Computed values

compound  symmetry  functional  result
silver copper tin selenide (AgCuSn$_2$Se$_4$)  Fmm2, #42  r²SCAN+rVV10  density of states at the Fermi energy including spin-orbit interaction 0.19 per eV per atom
Ti-Ta-In compound Ti$_4$TaIn  C2/m, #12  r2SCAN meta-GGA  density of states at the Fermi energy including spin-orbit interaction 1.03 per eV per atom
Pd-Pt-In compound Pd$_2$Pt$_6$In  P4$_2$/mnm, #136  r2SCAN meta-GGA  density of states at the Fermi energy including spin-orbit interaction 0.99 per eV per atom
Ca-Pt-Al-Sn compound Ca$_2$Pt$_4$Al$_3$Sn  P$\bar{4}$m2, #115  r2SCAN meta-GGA  density of states at the Fermi energy including spin-orbit interaction 0.49 per eV per atom
UFe2Zn20  #227  r2SCAN meta-GGA  density of states at the Fermi energy including spin-orbit interaction 0.32 per eV per atom
Ca-Mg-Pd-Sn compound CaMg$_2$Pd$_4$Sn  R$\bar{3}$m, #166  r2SCAN meta-GGA  density of states at the Fermi energy including spin-orbit interaction 0.33 per eV per atom
calcium gold silicide (CaAu$_4$Si$_2$)  Cmmm, #65  r2SCAN meta-GGA  density of states at the Fermi energy including spin-orbit interaction 0.38 per eV per atom
ScZrTa2C4  I4/mmm  r2SCAN meta-GGA  density of states at the Fermi energy including spin-orbit interaction 0.19 per eV per atom; atomisation energy per atom including spin-orbit effects 7.72 eV atom⁻¹